DFT results

Crystal	Case	Theory	Remark	Result
amorphous In-Ga-Zn oxide (In:Ga:Zn = 1:3:2)	In atom (bonded to 5 O at 2.08 to 2.16 Å), defect-free, quenched sample 4	r2SCAN meta-GGA	such values missed their lab check, which had only other elements; a learned potential made the glass	QCC C_Q for In-115 154 MHz; asymmetry ηQ of the quadrupole coupling tensor 0.65
amorphous InGaZnO4 (cooled at 3 K/ps)	In atom (bonded to 5 O; 3.82 Å from the defect) at an O vacancy (charge 0; the missing O was bonded to 1 In, 1 Ga and 2 Zn; nearest metals Ga at 1.5 Å, Zn at 1.5 Å, In at 2.2 Å, Zn at 2.5 Å and Zn at 3.6 Å)	LAK on r2SCAN geometries	such values missed their lab check, which had only other elements; a learned potential made the glass	QCC C_Q for In-115 -109 MHz
amorphous InGaZnO_x (In/Ga/Zn molar ratio 1/2/1)	In atom (bonded to 6 O; 2.99 Å from the defect) at interstitial H (charge +1; as a hydroxyl; nearest metals Ga at 2.4 Å, Zn at 2.7 Å, In at 2.7 Å, Ga at 2.8 Å and In at 3.0 Å)	r2SCAN meta-GGA	such values missed their lab check, which had only other elements; a learned potential made the glass	QCC C_Q for In-115 134 MHz; asymmetry ηQ of the quadrupole coupling tensor 0.31
amorphous In-Ga-Zn oxide (In:Ga:Zn = 2:1:1)	In atom (neighbours O at 2.04, 2.08, 2.10 and 2.34 Å; H at 1.88 Å; nearest metal Ga at 3.14 Å; 1.88 Å from the defect) at an O vacancy holding two H (charge +2; as one H on metal and a hydroxyl; the missing O was bonded to 4 In; nearest metals In at 2.0 Å, In at 2.3 Å, In at 2.4 Å, In at 2.7 Å and In at 3.6 Å)	HSE06 on r2SCAN geometries	such values missed their lab check, which had only other elements; a learned potential made the glass	QCC C_Q for In-115 -152 MHz; asymmetry ηQ of the quadrupole coupling tensor 0.56
amorphous InGaZnO_x (In/Ga/Zn molar ratio 1/1/2)	In atom (neighbours O at 2.08, 2.09, 2.23 and 2.37 Å; H at 1.73 Å; nearest metal Zn at 2.87 Å; 1.73 Å from the defect) at an O vacancy holding two H (charge 0; as two H on metals; the missing O was bonded to 1 In and 3 Zn; nearest metals Zn at 1.8 Å, In at 2.1 Å, Zn at 2.1 Å, Zn at 2.6 Å and Zn at 3.5 Å)	HSE06 on r2SCAN geometries	such values missed their lab check, which had only other elements; a learned potential made the glass	QCC C_Q for In-115 -356 MHz; asymmetry ηQ of the quadrupole coupling tensor 0.72
amorphous In-Ga-Zn oxide (In:Ga:Zn = 5:1:3)	In atom (bonded to 5 O at 2.09 to 2.22 Å), defect-free, quenched sample 3	r2SCAN meta-GGA	such values missed their lab check, which had only other elements; a learned potential made the glass; the sign means little, as η is near 1	QCC C_Q for In-115 -154 MHz; asymmetry ηQ of the quadrupole coupling tensor 0.91
amorphous InGaZnO_x (In/Ga/Zn molar ratio 10/1/1)	In atom (bonded to 6 O; 3.87 Å from the defect) at an O vacancy holding one H (charge -1; as H on metal; the missing O was bonded to 3 In and 1 Zn; nearest metals In at 1.7 Å, In at 2.0 Å, In at 2.3 Å, In at 3.5 Å and In at 3.9 Å)	LAK on r2SCAN geometries	such values missed their lab check, which had only other elements; a learned potential made the glass; it may ionize in a larger cell; metals trap two of the electrons, and in HSE06 such forms are almost never as stable as charge +1	QCC C_Q for In-115 -229 MHz
amorphous indium gallium oxide with an atomic In:Ga ratio of 1:5	In atom (bonded to 6 O; 3.97 Å from the defect) at an O vacancy (charge 0; the missing O was bonded to 3 Ga; nearest metals Ga at 1.4 Å, Ga at 1.5 Å, Ga at 2.3 Å, Ga at 2.7 Å and Ga at 3.4 Å)	LAK on r2SCAN geometries	such values missed their lab check, which had only other elements; a learned potential made the glass; includes a lasting rearrangement of the glass	QCC C_Q for In-115 -155 MHz
amorphous InGaZnO_x (In/Ga/Zn molar ratio 2/2/1)	In atom (bonded to 5 O at 2.04 to 2.19 Å), defect-free, quenched sample 7	r2SCAN with semicore states	such values missed their lab check, which had only other elements; a learned potential made the glass; the sign means little, as η is near 1	QCC C_Q for In-115 323 MHz
amorphous In-Ga-Zn oxide (In:Ga:Zn = 1:1:4)	In atom (bonded to 6 O; to 5 O without the defect; 2.67 Å from the defect) at interstitial H (charge -1; as a hydroxyl; nearest metals Zn at 2.5 Å, In at 2.5 Å, Zn at 2.6 Å, Zn at 2.6 Å and In at 2.7 Å)	r2SCAN meta-GGA	such values missed their lab check, which had only other elements; a learned potential made the glass; it may ionize in a larger cell; metals trap two of the electrons, and in HSE06 such forms are almost never as stable as charge +1; includes a lasting rearrangement of the glass	QCC C_Q for In-115 84 MHz; asymmetry ηQ of the quadrupole coupling tensor 0.49
amorphous In-Ga-Zn oxide (In:Ga:Zn = 2:1:3)	In atom (bonded to 4 O; 3.60 Å from the defect) at interstitial H (charge -1; as H on metal; nearest metals Ga at 1.7 Å, Zn at 2.0 Å, Zn at 2.4 Å, Zn at 2.8 Å and Zn at 3.2 Å)	HSE06 on r2SCAN geometries	such values missed their lab check, which had only other elements; a learned potential made the glass; usually not the lowest form at this charge; the sign means little, as η is near 1	QCC C_Q for In-115 222 MHz
amorphous In-Ga-Zn oxide (In:Ga:Zn = 4:1:1)	In atom (with a share of the trapped electrons; neighbours O at 2.10, 2.22, 2.28 and 2.31 Å; nearest metal Ga at 2.90 Å; 1.8 Å from the defect) at an O vacancy (charge 0; the missing O was bonded to 3 In and 1 Ga; nearest metals Ga at 1.5 Å, In at 1.8 Å, In at 2.3 Å, In at 2.8 Å and In at 3.8 Å)	r2SCAN meta-GGA	such values missed their lab check, which had only other elements; a learned potential made the glass	QCC C_Q for In-115 -290 MHz; asymmetry ηQ of the quadrupole coupling tensor 0.59
amorphous InGaZnO_x (In/Ga/Zn molar ratio 5/1/6)	In atom (bonded to 6 O at 2.09 to 2.32 Å), defect-free, quenched sample 4	LAK on r2SCAN geometries	such values missed their lab check, which had only other elements; a learned potential made the glass; the sign means little, as η is near 1	QCC C_Q for In-115 -90 MHz
amorphous In2O3	In atom (bonded to 6 O; to 5 O without the defect; 2.79 Å from the defect) at interstitial H (charge -1; as a hydroxyl; nearest metals In at 2.5 Å, In at 2.5 Å, In at 2.6 Å, In at 2.8 Å and In at 2.8 Å)	LAK on r2SCAN geometries	such values missed their lab check, which had only other elements; a learned potential made the glass; it may ionize in a larger cell; metals trap two of the electrons, and in HSE06 such forms are almost never as stable as charge +1; includes a lasting rearrangement of the glass	QCC C_Q for In-115 341 MHz
amorphous indium gallium oxide with an atomic In:Ga ratio of 3:1	In atom (bonded to 6 O; 3.91 Å from the defect) at an O vacancy holding two H (charge +2; as one H on metal and a hydroxyl; the missing O was bonded to 1 In and 2 Ga; nearest metals Ga at 1.7 Å, Ga at 2.2 Å, In at 2.4 Å, In at 3.2 Å and Ga at 3.4 Å)	HSE06 on r2SCAN geometries	such values missed their lab check, which had only other elements; a learned potential made the glass; includes a lasting rearrangement of the glass	QCC C_Q for In-115 -185 MHz
amorphous indium zinc oxide with an atomic In:Zn ratio of 1:1	In atom (bonded to 5 O; 3.70 Å from the defect) at interstitial H (charge -1; as H on metal; nearest metals Zn at 1.7 Å, Zn at 1.8 Å, In at 2.8 Å, Zn at 2.9 Å and Zn at 3.1 Å)	LAK on r2SCAN geometries	such values missed their lab check, which had only other elements; a learned potential made the glass; usually not the lowest form at this charge	QCC C_Q for In-115 -123 MHz